Calculated properties

r²SCAN gives PbNiO3 (R3c) a formation energy of -1.1 eV/atom.

r²SCAN predicts that tetragonal RbMnI$_{3}$ (No. 140) has a volume per atom of 38 Å3/atom.

HSE06 predicts that rhombohedral CsYZnTe$_{3}$ (No. 160) has a calculated bandgap energy of 1.9 eV.

r2SCAN+U predicts that tetragonal Li$_{2}$VF$_{6}$ (No. 136) (remark: the magnetic order is undecided) has a largest atom-resolved magnetic moment of 0.78 μ_B, a J$_{s}$ of 0.13 T and an energy change from FM to the most stable non-FM ordering of 0.0 meV per magnetic atom.

PBE0 gives NaClO4 (F-43m) a calculated bandgap energy of 7.1 eV.

r2SCAN+rVV10 gives cubic MnPd$_{2}$Bi (No. 225) a magnetic moment per atom of 1.1 μB per atom.

r2SCAN+rVV10 gives tetragonal Co$_{2}$(AsO$_{4}$)F (No. 141) a crystal density of 4.74 g cm⁻³, a formation energy ΔE$_{cp}$ relative to the most competing phases of 26 meV/atom and a crystal binding energy relative to isolated atoms of 4.68 eV/atom.

DD-r2SCANH with spin-orbit coupling predicts that Sr3Sc3(BO3)5 (R3) has a DD-r2SCANH minimum direct gap minus fundamental gap of 0.07 eV.